DFT results

Pt solute at the Σ13 (431)/[-111] symmetrical tilt grain boundary of bcc Mo, Mo substitutional site, 1.7 Å off the boundary plane, 1 solute/1.01 nm²; DFT (r2SCAN) (remark: this method missed its lab check); solute segregation energy, referenced to a substitutional site in bulk Mo (negative values favour segregation): -0.67 eV